Relaxed structures from a DFT study of a free-standing 0.56 nm diameter [110] nanowire of Al3Hf (I4/mmm); D022 structure, 8 atoms per repeat

They can include metastable forms, forms that only their symmetry keeps from distorting, and reference structures, such as a clean host or a free molecule. Many lattices were held, and may come from another functional.

A wire (6 Al and 2 Hf atoms), relaxed in PBEsol:
8
Lattice="5.5423 0 0 0 15.4 0 0 -7.7 13.3368" pbc="T F F"
Al 1.386 3.85 5.255
Al 4.156 3.85 5.255
Hf 0 1.92 6.668
Al 2.77 1.944 6.668
Al 0.001 5.755 6.668
Hf 2.771 5.78 6.668
Al 1.386 3.85 8.082
Al 4.156 3.85 8.082

A wire (6 Al and 2 Hf atoms), relaxed in r2SCAN:
8
Lattice="5.5423 0 0 0 15.4 0 0 -7.7 13.3368" pbc="T F F"
Al 1.386 3.85 5.228
Al 4.157 3.85 5.227
Hf 5.541 1.948 6.668
Al 2.77 2.009 6.668
Al 0.001 5.69 6.669
Hf 2.772 5.752 6.668
Al 4.156 3.85 8.11
Al 1.386 3.85 8.109

A wire (6 Al and 2 Hf atoms, net moment 1.2 μB), relaxed in r2SCAN:
8
Lattice="5.5423 0 0 0 15.4 0 0 -7.7 13.3368" pbc="T F F"
Al 1.386 3.85 5.235
Al 4.157 3.85 5.235
Hf 0 1.938 6.668
Al 2.771 1.967 6.668
Al 0 5.733 6.668
Hf 2.77 5.761 6.669
Al 1.386 3.85 8.102
Al 4.156 3.85 8.102
